First-principles data

## silicon migration along a Σ5 [001](210) symmetric tilt grain boundary of bcc-Mo
PBEsol results
remark: the same calculation in r2SCAN missed its lab check
segregation energy from its most stable site in bulk Mo (negative if bound): -1.27 eV